First-principles data

Ag₂BeSe₄Si (space group I4̄, no. 82) by a fit to the RPA's screening (on r2SCAN's bands) => inverse screening length 1.25 Å⁻¹
CdMg₃Se₄ (space group Pmn2₁, no. 31) by a fit to the RPA's screening (on r2SCAN's bands) => inverse screening length 1.15 Å⁻¹
chalcopyrite copper aluminum diselenide by a fit to the RPA's screening (on r2SCAN's bands) => inverse screening length 1.22 Å⁻¹
Be2SnGeP4 (space group I-4) by a fit to the RPA's screening (on r2SCAN's bands) => inverse screening length 1.26 Å⁻¹